Simulation summary

At the LAK on r2SCAN geometries level, an O atom (bonded to 1 In, 2 Ga and 1 Zn; 3.74 Å from the defect) at an O vacancy holding one H (charge -1; as H on metal; the missing O was bonded to 3 In; nearest metals In at 1.6 Å, In at 2.1 Å, In at 2.2 Å, Ga at 2.9 Å and Ga at 3.5 Å) in InGaZnO$_4$ (amorphous, quench rate = 3 K/ps) (remark: such values missed their lab check; a learned potential made the glass; metals trap two of the electrons, and in HSE06 such forms are almost never as stable as charge +1) shows a ¹⁷O QCC (C_Q) of -2.21 MHz.